LDA predicts that Y/Nb-substituted BaZrO3 in the perovskite structure (1 Zr-site Y and 1 Zr-site Nb per 8 f.u.) (lowest arrangement found, stress-free, space group P4/m, pseudocubic axes a ≤ b ≤ c, single domain at 0 K and fixed strain) (remark: not checked against measurements) has an εr along b between E = −1 and +1 MV/cm of 71.9, a field-induced polarization along b at 1 MV/cm of 6.28 μC cm⁻² and a stored energy density ∫E dP from 0 to 1 MV/cm along b of 2.94 J/cm³.
PBEsol ΔSCF on r2SCAN+rVV10 geometries gives an O atom (bonded to H and C, and to Zn of the surface; donating an H bond to S) of intact adsorbed MeOH on bare zinc-blende ZnS(110) (coverage 0.82 per nm²) (remark: not checked against measurements) an O 1s XPS chemical shift referenced to gaseous methanol (O bonded to H and C) of -0.36 eV.
r2SCAN + T-matrix and Boltzmann transport gives a Ce substitutional on Zn (Ce(Zn)) in wurtzite zinc(II) oxide (charge +2, no free-carrier scattering, averaged over directions) (remark: this method missed its lab check on dopants that give free carriers; the defect's scattering is probably a little low) a kL (300 K, defect conc. 1e17 cm⁻³) of 47.9 W/mK, a kL (300 K, defect conc. 1e18 cm⁻³) of 46.7 W/mK, a phonon thermal conductivity at 300 K and a defect density of 1 × 10¹⁹ cm⁻³ of 39.7 W/mK, a kph (300 K, defect conc. 1e20 cm⁻³) of 22.4 W/mK and a kL (300 K, defect conc. 1e21 cm⁻³) of 7.28 W/mK.
LAK ΔSCF on r2SCAN geometries gives an O atom (bonded to 5 Al at 1.97 to 2.13 Å; 4.7 Å into the amorphous Al2O3 from the electrode's outer plane) in a stack of amorphous Al2O3 layer contacted on both sides by Pt(111) (remark: atoms' shifts narrowly missed their lab check; one small model of the interface; the oxide's binding energies are probably too high) an O 1s core-electron binding energy (CEBE) from the Fermi level, with one-line calibration to experiment of 530.84 eV.
harmonic transition-state theory on r2SCAN+rVV10//rev-vdW-DF2 gives the reaction Ir(MeCp)(cod)* + O* → Ir(cyclo[CCH2CH2CHCHCH2CH2CH])(MeCp)* + OH* on Ir(100) (cod: 1,5-cyclooctadiene) (remark: the same calculation in rev-vdW-DF2 missed its lab check on barriers; a lower path, on which other bonds change too, may exist) a lg(kf/s⁻¹) at 200 °C, site-normalised, unit coverages of 7.1, a lg(kf/s⁻¹) at 300 °C, site-normalised, unit coverages of 8.1 and a lg(kf/s⁻¹) at 400 °C, site-normalised, unit coverages of 8.8.
HISS predicts that B on Ge's site next to a vacancy of Ge in diamond-cubic Ge (space group Fd-3m) (net spin 0 μB at charge -1 and 1 μB at charge -2) (remark: the spin is unsure; the pair isn't bound at some charges; this method missed its lab check) has an ε(−/2−) − Ev of 0.55 eV and an Ec − ε(−/2−) of 0.51 eV.
r2SCAN predicts that an O atom (bonded to 2 In and 2 Zn; 2.93 Å from the defect) at an O vacancy (charge +2; the missing O was bonded to 1 In and 3 Zn; nearest metals Zn at 2.1 Å, Zn at 2.3 Å, In at 2.6 Å, Zn at 2.9 Å and Zn at 2.9 Å) in amorphous In-Zn oxide (In:Zn = 1:2) (remark: not checked against measurements; a learned potential made the glass; without the cell's charged background, about 0.2 eV higher per unit of positive charge; with the core hole its sign may differ) has an initial-state O 1s core-level shift (CLS) from the mean O binding energy in the defect-free film of 0.63 eV and an O 1s BE shift (initial state only, same atom, defective minus pristine) of 0.35 eV.
r2SCAN+rVV10 predicts that a B atom (in BH3; bonded to 3 H, and to C and Si of the surface) of reacted BH3 (turned into CH6B (with CH3 from the slab, on Si)) on α-cristobalite SiO2(101) with OSiMe3 and OH coverages of 2.4 and 2.4 nm⁻² (coverage 0.61 per nm²) (remark: one of several forms of this termination; other products may be lower) has a length of the shortest boron–hydrogen bond of 1.21 Å, a longest B–H bond length of 1.30 Å, a d(B–C_surf) of 1.60 Å, a d(B–Si_surf) of 2.27 Å and a height above the topmost non-hydrogen atom of the adsorbate-free surface of -1.2 Å.
r2SCAN gives amorphous Cu50Ta50 with one Ta atom replaced by P (mean over sites) (remark: not checked against measurements; a learned potential made the glass; only 2 sites gave a value) an E_f of the substitutional defect relative to bulk P and bulk Ta of -1.02 eV.
ωB97M-V/SMD//B3LYP-D4 gives Si(NHSiH3)2(NH2)-NHSiH3 + HO2⁻ (O-O intact) in aqueous solution, Si-N bond cleavage (silicon nitride cluster model) (3 further explicit waters, etchant at 1 mol/L, associative path) (remark: this method missed its lab check; the change with temperature is unreliable; ωB97M-V's Si-N barriers are far below those from measured etch rates) a Gibbs free energy barrier at 80 °C (largest rise from the reactants or any preceding minimum) of 65.7 kJ/mol and a log₁₀(k_TST/s⁻¹) per bond (80 °C, [etchant] = 1 M) of 3.1.
r2SCAN predicts that InAs (F-43m) with Hg on 3.12% of the In sites (5.6×10²⁰ cm⁻³) (periodic array of neutral dopants, at the undoped r2SCAN+rVV10 lattice, no spin-orbit coupling) (remark: not checked against measurements) has a hole–dopant scattering potential (rms matrix element × cell volume) for states 0.52 Å⁻¹ apart and 0.24 eV from the band edge of 76 eV Å³.
HSE06 (partly with r2SCAN force constants) + T-matrix gives an As substitutional on N (As(N)) in zinc-blende boron nitride (neutral) (remark: not checked against measurements) a first (lowest) phonon-scattering resonance frequency, from phase shifts, whether sharp or broad of 8.7 THz.